Computed values

Crystal; Method; Remark; E_ads (vs. isolated atom, negative = bound) [eV]
isolated Au adatom on Cl-passivated Si(111) with one Cl per top-layer Si atom; GGA-PBEsol; "the same calculation in r2SCAN+rVV10 missed its lab check on metal adatoms; the adatom is metastable, as it's lower once it enters or rearranges the surface"; -1.352
lone Al ad-atom on Hf(0001); RPBE; "the same calculation in r2SCAN+rVV10 missed its lab check on metal adatoms; the slab's magnetism may be an artefact"; -3.194
lone F ad-atom on Re(0001); RPBE; not checked against measurements; -3.946
lone Re ad-atom on Ir(100); r2SCAN+rVV10; this method missed its lab check on metal adatoms; -7.064
lone Ni ad-atom on Al(100); r2SCAN+rVV10; "this method missed its lab check on metal adatoms; the adatom is metastable, as it's lower once it enters or rearranges the surface"; -5.285
single Na adatom supported on a WSe₂ monolayer sheet; HSE06+D3(BJ)//r2SCAN+rVV10; the same calculation in r2SCAN+rVV10 missed its lab check on metal adatoms; -0.846
a single B adatom on bare WC(0001), ending in W; r2SCAN+rVV10; not checked against measurements; -5.453
a single V adatom on bare NiSi(010), in the setting Pnma, whose b is the shortest axis; RPBE; "the same calculation in r2SCAN+rVV10 missed its lab check on metal adatoms; the adatom is metastable, as it's lower once it enters or rearranges the surface; probably depends on the cell's size; functionals disagree on its spin; the thin slab distorts; the surface is metastable, as it has a lower form"; -4.667
single Os atom adsorbed on monolayer 1T-ZrS₂; r2SCAN+rVV10; this method missed its lab check on metal adatoms; -5.392
lone V ad-atom on Cu(111); RPBE; the same calculation in r2SCAN+rVV10 missed its lab check on metal adatoms; -2.513
single Ag atom adsorbed on monolayer 1T-SnS₂; GGA-PBEsol; the same calculation in r2SCAN+rVV10 missed its lab check on metal adatoms; -1.939
Zn_1 on bare monoclinic HfO₂(1̄11); HSE06+D3(BJ)//r2SCAN+rVV10; the same calculation in r2SCAN+rVV10 missed its lab check on metal adatoms; -0.453
lone N ad-atom on Zn(0001); RPBE; not checked against measurements; -3.760
single adsorbed Ge atom on θ-TaN(0001) bearing a full NH layer at the next N positions; RPBE; "not checked against measurements; an idealized termination"; -2.564
a single O adatom on Rh(110); RPBE; not checked against measurements; -4.818
isolated Mn adatom on Ta(110) under 1.5% biaxial compressive strain; RPBE; the same calculation in r2SCAN+rVV10 missed its lab check on metal adatoms; -3.041
single Mn adatom on 3% biaxially tensile-strained Ti(0001); RPBE; "the same calculation in r2SCAN+rVV10 missed its lab check on metal adatoms; functionals disagree on its spin"; -2.735
isolated Ni atom adsorbed on the bare (101̄0) facet of wurtzite ZnO; r2SCAN+rVV10; "this method missed its lab check on metal adatoms; the adatom is metastable, as it's lower once it enters or rearranges the surface"; -2.557
single Ti adatom supported on a WS₂ monolayer sheet; r2SCAN+rVV10; "this method missed its lab check on metal adatoms; the adatom is metastable, as it's lower once it enters or rearranges the surface"; -1.860
a single Mo adatom on one layer of pseudomorphic Ru on W(110); r2SCAN+rVV10; "this method missed its lab check on metal adatoms; the slab's magnetism may be an artefact; the clean slab's structure differs between functionals; the added element's arrangement is assumed"; -7.372
lone Rh ad-atom on Pt(111); RPBE; the same calculation in r2SCAN+rVV10 missed its lab check on metal adatoms; -3.600
single Sn adatom on 4H-SiC(0001), with one H on each top Si atom; r2SCAN+rVV10; this method missed its lab check on metal adatoms; -0.516
individual Ga adatom on monolayer graphene; rev-vdW-DF2; the same calculation in r2SCAN+rVV10 missed its lab check on metal adatoms; -0.980
a single Ga adatom on TiN(111), with a full layer of NH in the places of the next N; rev-vdW-DF2; "the same calculation in r2SCAN+rVV10 missed its lab check on metal adatoms; an idealized termination"; -2.328